When InGa7Se8 (#111) is calculated with r²SCAN+SOC (remark: doubtful: it includes the strain energy of another functional's geometry), the ΔE_mix vs. I4/mcm InSe and I4/mcm GaSe is 25.01 meV per atom.